Simulation summary

We ran r2SCAN meta-GGA on CaAuInGa (C2/m) and found that its frequency of the lowest Γ-point optical mode (negative values denote imaginary frequencies) is 63.75 cm⁻¹.